Calculated properties

Calculations on a neutral Ga vacancy (site 1 of 6) in a sheet of Ga6Se5S (36-atom cell) with hybrid DFT (HSE06) (remark: doubtful) yield a work function Φ of 6.2 eV.